Calculated properties

molybdenum, Ce_Mo, 1 in 32; rev-vdW-DF2 (remark: doubtful); density of electronic states g(E) within roughly 0.4 eV on either side of the Fermi level 0.690 states/eV per atom
Y10Ga3Bi3 [P-62m], Sc substituting for Y (next to 3 Bi, 2 Ga and 10 Y), 1 in 20; SevenNet-0 (machine-learned potential); energy of substitution 0.23 eV
UN2 [Fm-3m], O substituting for N, 1 in 32; HSE06 (remark: doubtful); net spin magnetization integrated over the cell 0.000 Bohr magnetons; max. atomic spin moment m_s 0.000 Bohr magnetons
rhombohedral Nb3Mo4 [R-3, rhombohedral], W_Nb, 1 in 12; PET-OMat-S (machine-learned potential); energy of substitution 0.01 eV